Computed values

* Cu2In2S5Zn in Cm: HSE06 with spin–orbit coupling undoped carriers of each sign (600 K) 3.3e+14 per cm³, undoped carriers of each sign (900 K) 2.6e+16 per cm³
* ZnCr2Se2S2 in F-43m: r2SCAN meta-GGA magnetic moment 0.0 μB/atom